DFT results

We ran PET-OMAD-S (machine-learned potential) on trigonal Rh2In3 (P-3m1) and found that its frequency of the lowest Γ-point optical mode (negative values denote imaginary frequencies) is 104.7 cm^-1.
When monoclinic CuGaOS (P21/c) is calculated with SevenNet-0 (machine-learned potential) (remark: doubtful: it relaxed to a cell whose proportions differ from the given one's by over 8%), the frequency of the lowest Γ-point optical mode (negative values denote imaginary frequencies) is 32.36 cm^-1.
When RhPoAt (C2/m) is calculated with rVV10, the frequency of the lowest Γ-point optical mode (negative values denote imaginary frequencies) is 50.45 cm^-1.
We ran DFT-PBEsol on La2NiSb (Pnma) and found that its frequency of the lowest Γ-point optical mode (negative values denote imaginary frequencies) is 47.86 cm^-1.